First-principles data

According to transition-state theory on r²SCAN+rVV10, the reaction [C5H7O2]* + Mo(NtBu)2(NMe2)2 → NMe2* + [C5H7O2]Mo(NtBu)2(NMe2)* (Mo(NtBu)2(NMe2)2 = bis(tert-butylimido)bis(dimethylamido)molybdenum) at a full inhibitor layer of acetylacetone (enol) (bound by Hacac → C5H7O2* + ½ H2; 3.4 per nm²) on clean TiN(100) (1.78 nm² cell, gas at 10 Pa) (remark: not checked against measurements; from a constrained structure, not a true saddle; its electronic state is in doubt; with estimated vibrations) has a log10 of the prefactor of the reaction from the adsorbed state in s⁻¹ at 250 °C of 8.6 and a log k (base 10, k in s⁻¹) for the surface reaction from the adsorbed state at 250 °C of -39.3. At the transition-state theory on r²SCAN+rVV10 level, the reaction [C2H5O]* + Ru(tmm)(CO)3 → [C2H5O]Ru(tmm)(CO)2* + CO (Ru(tmm)(CO)3 = tricarbonyl(trimethylenemethane)ruthenium) at a full inhibitor layer of ethanol (bound by EtOH → C2H5O* + ½ H2; 5.7 per nm²) on bare Ru(0001) (1.57 nm² cell, gas at 10 Pa) (remark: not checked against measurements; from a constrained structure, not a true saddle; with estimated vibrations) shows a log10 of the prefactor of the reaction from the adsorbed state in s⁻¹ at 250 °C of 12.5 and a log k (base 10, k in s⁻¹) for the surface reaction from the adsorbed state at 250 °C of -23.3. According to transition-state theory on r²SCAN+rVV10, the reaction Hf(NMe2)4 → Hf(NMe2)3* + NMe2* (Hf(NMe2)4 = tetrakis(dimethylamido)hafnium) at a full inhibitor layer of ethanethiol (bound by EtSH → C2H5S* + ½ H2; 6.1 per nm²), less one molecule per cell, on bare Cu(111) (1.48 nm² cell, gas at 10 Pa) (remark: not checked against measurements; from a constrained structure, not a true saddle; with estimated vibrations) has a log10 of the prefactor of the reaction from the adsorbed state in s⁻¹ at 250 °C of 9.9 and a log k (base 10, k in s⁻¹) for the surface reaction from the adsorbed state at 250 °C of -14.7. At the transition-state theory on r²SCAN+rVV10 level, the reaction N-H* + Ru(EtCp)2 → N-Ru(EtCp)* + EtCpH (Ru(EtCp)2 = bis(ethylcyclopentadienyl)ruthenium) at a full inhibitor layer of butyltrihydroxysilane (bound by Si(nBu)(OH)3 + NH2* → SiC4H11O3* + NH3; 3.4 per nm²), less one molecule per cell, on non-crystalline Si3N4 with 4.3 surface NH2 and 4.3 surface NH per square nanometer (1.16 nm² cell, gas at 10 Pa) (remark: not checked against measurements; an unconfirmed saddle; its edge-sharing tetrahedra may be unusually reactive; one patch of a glass that a learned potential made; the reference layer relaxed to a lower form; the slab has a lower form; with estimated vibrations) shows a log10 of the prefactor of the reaction from the adsorbed state in s⁻¹ at 250 °C of 12.9 and a log k (base 10, k in s⁻¹) for the surface reaction from the adsorbed state at 250 °C of -20.4. At the transition-state theory on r²SCAN+rVV10 level, the reaction [C5H4N]* + HfCp(NMe2)3 → NMe2* + [C5H4N]Hf(C5H5)(NMe2)2* (HfCp(NMe2)3 = (cyclopentadienyl)tris(dimethylamido)hafnium) at a full inhibitor layer of pyridine (bound by pyridine → C5H4N* + ½ H2; 4.7 per nm²) on clean (110) surface of tungsten (1.48 nm² cell, gas at 10 Pa) (remark: not checked against measurements; from a constrained structure, not a true saddle; with estimated vibrations) shows a log10 of the prefactor of the reaction from the adsorbed state in s⁻¹ at 250 °C of 8.2 and a log k (base 10, k in s⁻¹) for the surface reaction from the adsorbed state at 250 °C of -47.4. At the transition-state theory on r²SCAN+rVV10 level, the reaction O-H* + HfCpCl3 → O-HfCl3* + CpH (HfCpCl3 = trichloro(cyclopentadienyl)hafnium) at a full inhibitor layer of acetic acid (bound by AcOH + OH* → C2H3O2* + H2O; 3.4 per nm²), less one molecule per cell, on amorphous SiO2 with 4.1×10¹⁴ OH/cm² (1.45 nm² cell, gas at 10 Pa) (remark: not checked against measurements; one patch of a glass that a learned potential made; the slab has a lower form; with estimated vibrations) shows a log10 of the prefactor of the reaction from the adsorbed state in s⁻¹ at 250 °C of 11.4 and a log k (base 10, k in s⁻¹) for the surface reaction from the adsorbed state at 250 °C of -1.3. At the transition-state theory on r²SCAN+rVV10 level, the reaction O-[C3H7Cl2Si]* + Hf(NMe2)4 → O-Hf(NMe2)3* + [C3H7Cl2Si]NMe2* (Hf(NMe2)4 = tetrakis(dimethylamido)hafnium) at a full inhibitor layer of trichloro(propyl)silane (bound by Si(nPr)Cl3 + H* → SiC3H7Cl2* + HCl; 2.5 per nm²) on amorphous HfO2 with 6.7×10¹⁴ OH/cm² (1.19 nm² cell, gas at 10 Pa) (remark: not checked against measurements; one patch of a glass that a learned potential made; with estimated vibrations) shows a log10 of the prefactor of the reaction from the adsorbed state in s⁻¹ at 250 °C of 8.6 and a log k (base 10, k in s⁻¹) for the surface reaction from the adsorbed state at 250 °C of -16.5. According to transition-state theory on r²SCAN+rVV10, the reaction Mo(CO)6 → Mo(CO)5* + CO* at a full inhibitor layer of 1-octanethiol (bound by OctSH → C8H17S* + ½ H2; 5.9 per nm²) on clean (110) surface of molybdenum (1.54 nm² cell, gas at 10 Pa) (remark: not checked against measurements; from a constrained structure, not a true saddle; the inhibitors move aside, over an unknown barrier; the top may be a constrained point on the way into the layer; with estimated vibrations) has a log10 of the prefactor of the reaction from the adsorbed state in s⁻¹ at 250 °C of 12.1 and a log k (base 10, k in s⁻¹) for the surface reaction from the adsorbed state at 250 °C of -49.1.